r2SCAN run on Sn4AuNi2 (space group R-3m, rhombohedral) finished: rms displacement along one axis at 298 K (Ni) = 0.087 Å, rms displacement along one axis at 298 K (Au) = 0.095 Å, rms displacement along one axis at 298 K (Sn) = 0.085 Å
r2SCAN run on CsH2AsO4 (space group Fdd2), at 300 K finished: median speed (heat carriers along the worst direction) = 1.2 km/s, median lifetime (heat carriers along the worst direction) = 2.6 ps